First-principles data

r2SCAN+rVV10 predicts that the band of the Si-H stretch of SiH bonded to Cl and two Ge (one mode per cell) at the reacting site before the step Cl* + H* → HCl(g) (with both atoms from the first of two neighbouring top atoms that aren't dimerised (SiH-Cl and SiH-H); each site atom also has an outer H) on otherwise H-covered Ge(001)-2×1, with its top layer of Si (2.6 nm² cell) has a mean length of the bonds involved in the stretch of 1.493 Å and a longitudinal Cartesian force constant between the bonded atoms of 15.8 eV/Å².
rev-vdW-DF2 predicts that the band of the Si-O stretch of OH bonded to Hf and Si (mixed with the motion of the slab's own bonds; one mode per cell) at the reacting site after the step O-HfCl3* + NH3 → O-HfCl2(NH2)* + HCl (earlier: HfCl4 binds at O-H and loses Cl as HCl) on hydroxylated (101) face of α-cristobalite SiO2 with 4.9 OH nm⁻² present as single silanols (1.6 nm² cell) (remark: the product may have lower forms) has a mean length of the bonds involved in the stretch of 1.684 Å.
r2SCAN+rVV10 predicts that the band of the P-H stretch of PH2 bonded to Si (2 modes per cell) at the reacting site after the step PH3(g) → PH2* + H* (at the two atoms of one dimer (bare Si and bare Si)) on clean Si(001)-2×1 (2.4 nm² cell) (remark: the product may have lower forms) has a mean length of the bonds involved in the stretch of 1.425 Å and a longitudinal Cartesian force constant between the bonded atoms of 19.3 eV/Å².
rev-vdW-DF2 predicts that the band of the symmetric Ru-F stretch of F bonded to three Ru (one mode per cell) at the reacting site before the step F* + H* → HF (earlier: HF dissociates at a bond to H) on bare (0001)-oriented Ru (1.0 nm² cell) has a mean length of the bonds involved in the stretch of 2.261 Å.